Calculated properties

Compound; Space group; System; Theory; Remark; Result
one Br atom on free-standing monolayer H-phase WSe₂ with the closest cross-face pair of Se vacancies; -; at the transition state for passing through; r²SCAN+rVV10; "bonds of the sheet break open; new bonds form within the sheet; an electronic state is unsure"; "vertical distance from the central plane of the sheet 0.01 Å; net Bader charge of bromine -0.55 e; magnetic moment in the PAW sphere of Br 0.01 μB; minimum Br(guest)–W(sheet) distance 2.48 Å; maximum atomic displacement in the sheet 1.70 Å; strain energy of the sheet 3.92 eV"
a single Al adatom on TiN(111), with a full layer of F in the places of the next N; -; -; rev-vdW-DF2; "the same calculation in r2SCAN+rVV10 missed its lab check on metal adatoms; the adatom is metastable, as it's lower once it enters or rearranges the surface; an idealized termination"; adatom binding energy relative to the free atom (negative = bound) -1.300 eV
Al2 Pt1; Fm3̄m; suspended (110)-oriented film, 0.83 nm in thickness,, 4 atomic layers, 300 K, current along [1-10]; DFT (r2SCAN); not checked against measurements; "width-normalised Sharvin conductance GSh/W 7.14 G₀/nm; area-specific ballistic conductance G_bal/A 0.663 ×10¹⁵ S/m²; ballistic conductance per area normalized to the bulk value 0.745; conductivity relative to bulk at the same constant relaxation time 0.522"
polar orthorhombic HfO₂; Pca2₁; complex of hafnium-site titanium and oxygen-site nitrogen, charge 0, spin 1/2, on the O site with 3 Hf at a mean 2.10 Å, about C1 symmetry, nucleus: O with 3 Hf at 2.04 to 2.15 Å, 2.86 Å from the atom with the most spin; PBEsol on HSE06 geometries; "this charge is never the stable one; the electron may be partly the host's own"; "¹⁷O hyperfine coupling (Axx + Ayy + Azz)/3 -5.92 MHz; ¹⁷O anisotropic hfi parameter (A∥ − a)/2 -3.55 MHz; ¹⁷O nuclear quadrupole coupling e²Qq/h 1.79 MHz; net spin within the atom's Voronoi cell 0.021 electrons"
unpassivated Rh(111) surface; -; reaction SiCl4 → SiCl3* + Cl* (dissociative adsorption), 0.99 nm² cell; r²SCAN+rVV10; r2SCAN+rVV10's magnetism here may be an artefact; "Bader net atomic charge on the reacting Rh atom, transition state -0.06 e; Bader net atomic charge on the reacting Si atom, transition state 2.85 e; Bader net atomic charge on the reacting Cl atom, transition state -0.72 e"
bare (010) β-Ga₂O₃; -; "Cl atom (in AlCl2; bonded to Al, and to Ga of the surface) of reacted AlCl3 (split into AlCl2 (on Ga and O) and Cl (on Ga)), coverage 0.73 per nm²"; PBEsol ΔSCF on r²SCAN+rVV10 geometries; "its lab check passed, but had no case like this; the surface is metastable, as it has a lower form; other products may be lower"; Cl 2p3/2 binding energy (referenced to the vacuum level of the adsorbate-free surface, calibrated to one measured line) 205.91 eV
a-Hf₂Si₂O₅N₂; -; reaction Si-N + HCl → Si-Cl + H-N of one molecule with one Si-N bond, at one 1.7 Å bond picked for a low transition state, with the attacked Si bonded to 3 O and 1 N, and the leaving N to 2 Si and 2 Hf at angles of 88°, 121° and 142° to the bond; r²SCAN+rVV10; "not checked against measurements; a learned potential made the glass; the search is unsure in glasses with a metal"; initial-state energy (molecule next to the bond) referenced to the free gas and the bare glass 0.21 eV
gas-phase reaction Fe(iPr-amd)3 + H2O → Fe(OH)(iPr-amd)2 + HiPr-amd; -; iPr-amd: N,N'-diisopropylacetamidinato; transition-state theory on ωB97M(2)//PBE0-D3(BJ); "not checked against measurements; a ground state's spin is unsure; the barrier from the reactants' complex may be much higher"; "common logarithm of the pseudo-unimolecular rate constant in s⁻¹ at 200 °C with the co-reactant at 100 Pa -2.9; common logarithm of the pseudo-unimolecular rate constant in s⁻¹ at 300 °C with the co-reactant at 100 Pa -2.1; common logarithm of the pseudo-unimolecular rate constant in s⁻¹ at 400 °C with the co-reactant at 100 Pa -1.6"
gaseous borazine; -; -; binary-encounter-Bethe (BEB) theory on G0W0 levels//ωB97X-D3(BJ); not checked against measurements; "electron-impact ionization rate constant (Maxwellian EEDF, Te = 2 eV) 2.4e-16 m³/s; electron-impact ionization rate constant (Maxwellian EEDF, Te = 3 eV) 2.2e-15 m³/s; electron-impact ionization rate constant (Maxwellian EEDF, Te = 5 eV) 1.6e-14 m³/s; electron-impact ionization rate constant (Maxwellian EEDF, Te = 10 eV) 8.8e-14 m³/s"
aqueous conversion of [Cd(C2H3O2)(OH)(H2O)3] (distorted trigonal bipyramidal, singlet, ligand bound by 1 carboxyl O) to [Cd(C2H3O2)(OH)(H2O)2] (trigonal bipyramidal, singlet, ligand bound by 2 carboxyl O); -; "balanced by liquid water; ligand, in any protonation state: acetate"; ωB97M-V/SMD//B3LYP-D4 with no outer waters; not checked against measurements; ΔG° at 25 °C -7.2 kJ/mol
the reaction CH3CH2OH* → CH2CH2OH* + H* on Ru(0001) precovered with 2.9 CH2CHCH2 per nm²; -; 1.02 nm² cell; rev-vdW-DF2; not checked against measurements; energy change of the surface reaction, each species adsorbed on its own -0.17 eV
gaseous SnF4(AsH3); -; name: (arsine)tetrafluorotin; G0W0@ωB97X-D3(BJ)//ωB97X-D3(BJ); -; EB of occupied level 1 (numbered from the HOMO, degenerate levels grouped) 12.0 eV